Computed values

Crystal; Symmetry; Case; Functional; Remark; Result
SiC; P63mc; interstitial C at the Si core of the basal 90° Shockley partial, 4H polytype, Burgers vector 1/3⟨1-100⟩, line along ⟨11-20⟩, glide plane (0001), core structure: glide set, with the double-period reconstruction, one defect per 12.3 Å of line; r²SCAN; not checked against measurements; "ε(+1/0) − E_VBM,bulk at the core 1.18 eV; ε(0/-1) − E_VBM,bulk at the core 1.86 eV; ε(-1/-2) − E_VBM,bulk at the core 2.23 eV; charge transition level ε(+2/+1) in the bulk, relative to the VBM 0.63 eV; charge transition level ε(+1/0) in the bulk, relative to the VBM 1.13 eV; charge transition level ε(0/-1) in the bulk, relative to the VBM 2.22 eV"
GaAs; F-43m; Mn on Ga's site at the Ga core of the 90° Shockley partial, Burgers vector 1/6⟨112⟩, line along ⟨110⟩, glide plane (111), core structure: glide set, with the double-period reconstruction, one defect per 16.0 Å of line; HSE06 on r2SCAN geometries; "not checked against measurements; includes the potential of a charged line, which depends on the cell"; ε(+1/-1) − E_VBM,bulk at the core 0.73 eV
Si; Fd-3m; Si vacancy at the Frank partial of interstitial type, Burgers vector 1/3⟨111⟩, line along ⟨110⟩, fault plane (111), core structure: 5/7 ring, with every atom fourfold, one defect per 15.4 Å of line; r²SCAN; not checked against measurements; "ε(+1/0) − E_VBM,bulk at the core 0.19 eV; charge transition level ε(+1/0) in the bulk, relative to the VBM 0.03 eV; charge transition level ε(0/-1) in the bulk, relative to the VBM 0.56 eV; charge transition level ε(-1/-2) in the bulk, relative to the VBM 0.70 eV"
GaN; P63mc; N vacancy at the threading mixed (a+c) dislocation, Burgers vector 1/3⟨11-23⟩, line along [0001], glide plane (1-100), lowest core structure found, one defect per 10.4 Å of line; r²SCAN; not checked against measurements; ε(+1/-1) − E_VBM,bulk at the core 1.90 eV